Relaxed structures from a DFT study of O on S's site next to a vacancy of Mo in MoS2 (P63/mmc); 2H polytype, at the measured lattice

They can include metastable forms, forms that only their symmetry keeps from distorting, and reference structures, such as a clean host or a free molecule. Many lattices were held, and may come from another functional. Learned potentials proposed many of the starting structures, and made any amorphous part.

A supercell with the defect (23 Mo, 1 O and 47 S atoms, charge -2), relaxed in r2SCAN:
71
Lattice="0 10.9777 0 9.507 -5.4889 0 -3.169 0 -12.324" pbc="T T T"
S 6.313 -1.849 -10.793
S 4.662 0.812 -10.765
S -1.58 0.93 -10.831
S 1.573 1.01 -10.804
S 6.35 3.635 -10.824
S -0.019 3.721 -10.808
S 3.177 3.697 -10.822
S -1.588 6.428 -10.826
S 4.762 6.412 -10.789
S 1.646 6.461 -10.809
O 3.342 -1.962 -10.254
S 0.425 -1.622 -10.248
Mo 6.325 1.805 -9.263
Mo -0.036 1.883 -9.265
Mo 3.093 1.881 -9.267
Mo -1.604 4.614 -9.259
Mo 1.604 4.613 -9.262
Mo 4.773 4.557 -9.263
Mo -1.635 10.122 -9.265
Mo 6.36 -3.676 -9.24
Mo 4.68 -1.085 -9.216
Mo 0.03 7.222 -9.244
Mo 3.218 7.318 -9.187
S 0.374 9.353 -8.209
S 6.358 -1.832 -7.695
S -1.56 0.922 -7.685
S 4.683 0.851 -7.746
S 1.566 1.014 -7.732
S 6.354 3.634 -7.708
S -0.015 3.712 -7.719
S 3.176 3.686 -7.707
S -1.599 6.424 -7.682
S 1.62 6.397 -7.673
S 4.787 6.354 -7.685
S 3.294 -1.945 -7.515
S 6.34 -3.653 -4.632
S 1.587 -0.909 -4.633
S 4.759 -0.904 -4.632
S 7.924 -0.908 -4.631
S 0.006 1.837 -4.635
S 3.175 1.836 -4.633
S 6.338 1.834 -4.629
S 1.589 4.58 -4.629
S 4.757 4.578 -4.627
S 7.93 4.577 -4.631
S 0.004 7.327 -4.629
S 3.174 7.319 -4.628
Mo 7.928 -4.566 -3.078
Mo 3.177 -1.824 -3.082
Mo 6.341 -1.823 -3.076
Mo 1.59 0.923 -3.077
Mo 4.757 0.921 -3.067
Mo 7.924 0.92 -3.074
Mo 0.002 3.665 -3.076
Mo 3.172 3.664 -3.073
Mo 6.343 3.663 -3.074
Mo 1.59 6.41 -3.07
Mo 4.758 6.41 -3.071
Mo 0.007 9.154 -3.07
S 6.345 -3.65 -1.519
S 1.595 -0.909 -1.521
S 4.757 -0.913 -1.513
S 7.923 -0.912 -1.517
S 0.003 1.837 -1.521
S 3.171 1.837 -1.516
S 6.342 1.836 -1.512
S 1.584 4.579 -1.519
S 4.758 4.578 -1.518
S 7.927 4.582 -1.521
S 0.001 7.323 -1.516
S 3.175 7.33 -1.516

A supercell with the defect (23 Mo, 1 O and 47 S atoms, charge -2), relaxed in HSE06:
71
Lattice="0 10.9777 0 9.507 -5.4889 0 -3.169 0 -12.324" pbc="T T T"
S 6.323 -1.856 -10.783
S -1.583 0.929 -10.813
S 1.571 1.033 -10.792
S 6.347 3.633 -10.806
S -0.022 3.723 -10.791
S 3.176 3.706 -10.81
S -1.589 6.427 -10.808
S 4.766 6.405 -10.774
S 1.645 6.455 -10.793
S 4.659 0.813 -10.749
O 3.368 -1.972 -10.25
S 0.417 -1.622 -10.241
Mo 6.324 1.804 -9.262
Mo -0.046 1.887 -9.265
Mo 3.088 1.897 -9.27
Mo -1.605 4.615 -9.258
Mo 1.604 4.613 -9.261
Mo 4.771 4.556 -9.263
Mo -1.636 10.121 -9.262
Mo 6.36 -3.677 -9.24
Mo 4.69 -1.101 -9.225
Mo 0.032 7.225 -9.243
Mo 3.22 7.309 -9.19
S 0.371 9.354 -8.217
S 4.675 0.843 -7.771
S 6.36 -1.834 -7.71
S -1.563 0.923 -7.7
S 1.567 1.034 -7.748
S 6.348 3.632 -7.723
S -0.018 3.715 -7.735
S 3.175 3.692 -7.721
S -1.601 6.421 -7.699
S 1.622 6.395 -7.69
S 4.787 6.351 -7.703
S 3.313 -1.959 -7.537
S 6.338 -3.653 -4.614
S 1.586 -0.909 -4.616
S 4.758 -0.905 -4.614
S 7.923 -0.908 -4.613
S 0.004 1.836 -4.617
S 3.173 1.836 -4.615
S 6.337 1.834 -4.612
S 1.588 4.58 -4.611
S 4.756 4.578 -4.61
S 7.928 4.577 -4.613
S 0.003 7.325 -4.611
S 3.172 7.319 -4.611
Mo 7.926 -4.567 -3.076
Mo 3.176 -1.824 -3.081
Mo 6.34 -1.823 -3.074
Mo 1.588 0.923 -3.076
Mo 4.756 0.921 -3.067
Mo 7.923 0.92 -3.072
Mo 0.001 3.664 -3.075
Mo 3.171 3.663 -3.072
Mo 6.341 3.662 -3.073
Mo 1.588 6.41 -3.069
Mo 4.757 6.409 -3.07
Mo 0.005 9.153 -3.07
S 6.342 -3.651 -1.534
S 1.593 -0.909 -1.537
S 4.756 -0.913 -1.53
S 7.922 -0.912 -1.533
S 0.002 1.836 -1.536
S 3.17 1.836 -1.531
S 6.341 1.835 -1.528
S 1.583 4.578 -1.534
S 4.756 4.577 -1.533
S 7.926 4.581 -1.536
S 0 7.323 -1.532
S 3.174 7.329 -1.532

A supercell with the defect (23 Mo, 1 O and 47 S atoms, charge -2), relaxed in PBEsol:
71
Lattice="0 10.9777 0 9.507 -5.4889 0 -3.169 0 -12.324" pbc="T T T"
S 6.319 -1.852 -10.782
S 4.667 0.814 -10.754
S -1.582 0.93 -10.824
S 1.565 1.017 -10.798
S 6.35 3.635 -10.811
S -0.017 3.724 -10.803
S 3.177 3.697 -10.815
S -1.585 6.427 -10.815
S 4.766 6.406 -10.781
S 1.647 6.454 -10.799
S 0.434 -1.609 -10.254
O 3.342 -1.969 -10.237
Mo 6.325 1.803 -9.258
Mo -0.039 1.891 -9.263
Mo 3.098 1.882 -9.263
Mo -1.6 4.613 -9.254
Mo 1.604 4.611 -9.256
Mo 4.773 4.557 -9.257
Mo -1.627 10.121 -9.26
Mo 6.36 -3.68 -9.234
Mo 4.685 -1.085 -9.21
Mo 0.035 7.23 -9.239
Mo 3.226 7.313 -9.183
S 0.403 9.367 -8.211
S 6.361 -1.834 -7.692
S 4.685 0.849 -7.746
S -1.558 0.921 -7.683
S 1.56 1.008 -7.742
S 6.356 3.635 -7.711
S -0.014 3.713 -7.717
S 3.176 3.685 -7.705
S -1.596 6.423 -7.684
S 1.621 6.396 -7.673
S 4.79 6.352 -7.68
S 3.304 -1.958 -7.505
S 6.339 -3.653 -4.635
S 1.584 -0.907 -4.633
S 4.757 -0.903 -4.639
S 7.924 -0.904 -4.633
S 0.005 1.838 -4.636
S 3.172 1.838 -4.635
S 6.338 1.837 -4.63
S 1.588 4.581 -4.63
S 4.756 4.577 -4.628
S 7.927 4.578 -4.627
S 0.002 7.326 -4.626
S 3.171 7.32 -4.634
Mo 7.927 -4.564 -3.08
Mo 3.176 -1.823 -3.089
Mo 6.34 -1.821 -3.084
Mo 1.589 0.926 -3.08
Mo 4.756 0.923 -3.073
Mo 7.923 0.922 -3.076
Mo 0.001 3.666 -3.081
Mo 3.171 3.665 -3.076
Mo 6.341 3.663 -3.075
Mo 1.589 6.411 -3.074
Mo 4.757 6.411 -3.078
Mo 0.005 9.155 -3.072
S 6.341 -3.649 -1.53
S 1.594 -0.908 -1.529
S 4.756 -0.911 -1.529
S 7.922 -0.911 -1.527
S 0.002 1.839 -1.527
S 3.171 1.837 -1.522
S 6.338 1.836 -1.517
S 1.583 4.58 -1.525
S 4.756 4.581 -1.524
S 7.926 4.583 -1.525
S 0.001 7.324 -1.521
S 3.175 7.331 -1.527

A supercell with the defect (23 Mo, 1 O and 47 S atoms, charge -2), relaxed in RPBE:
71
Lattice="0 10.9777 0 9.507 -5.4889 0 -3.169 0 -12.324" pbc="T T T"
S 6.317 -1.849 -10.806
S 4.669 0.818 -10.779
S -1.581 0.928 -10.846
S 1.571 1 -10.812
S 6.353 3.635 -10.835
S -0.017 3.718 -10.822
S 3.178 3.693 -10.835
S -1.586 6.428 -10.839
S 4.763 6.408 -10.804
S 1.644 6.454 -10.825
O 3.333 -1.955 -10.276
S 0.437 -1.611 -10.269
Mo 6.327 1.805 -9.263
Mo -0.038 1.881 -9.266
Mo 3.098 1.878 -9.267
Mo -1.601 4.612 -9.259
Mo 1.604 4.608 -9.262
Mo 4.774 4.556 -9.263
Mo -1.628 10.121 -9.266
Mo 6.36 -3.678 -9.241
Mo 4.681 -1.078 -9.221
Mo 0.032 7.227 -9.247
Mo 3.216 7.316 -9.194
S 0.404 9.367 -8.213
S 6.356 -1.833 -7.685
S -1.561 0.92 -7.671
S 4.688 0.852 -7.734
S 1.565 1.003 -7.726
S 6.359 3.635 -7.696
S -0.014 3.709 -7.706
S 3.177 3.683 -7.693
S -1.595 6.425 -7.671
S 1.619 6.396 -7.663
S 4.786 6.357 -7.675
S 3.291 -1.946 -7.509
S 6.339 -3.651 -4.642
S 1.586 -0.908 -4.645
S 4.758 -0.904 -4.643
S 7.923 -0.907 -4.641
S 0.006 1.838 -4.646
S 3.173 1.836 -4.644
S 6.337 1.834 -4.64
S 1.588 4.581 -4.64
S 4.757 4.58 -4.638
S 7.929 4.578 -4.643
S 0.003 7.327 -4.64
S 3.173 7.322 -4.639
Mo 7.927 -4.565 -3.075
Mo 3.177 -1.822 -3.078
Mo 6.34 -1.821 -3.072
Mo 1.589 0.924 -3.075
Mo 4.756 0.922 -3.065
Mo 7.924 0.921 -3.071
Mo 0.001 3.666 -3.074
Mo 3.172 3.665 -3.071
Mo 6.342 3.664 -3.072
Mo 1.589 6.412 -3.068
Mo 4.757 6.412 -3.069
Mo 0.006 9.155 -3.069
S 6.343 -3.648 -1.502
S 1.593 -0.908 -1.505
S 4.757 -0.913 -1.496
S 7.922 -0.911 -1.501
S 0.002 1.838 -1.506
S 3.171 1.837 -1.5
S 6.34 1.837 -1.497
S 1.583 4.58 -1.504
S 4.757 4.579 -1.504
S 7.927 4.583 -1.507
S 0 7.325 -1.501
S 3.174 7.332 -1.5
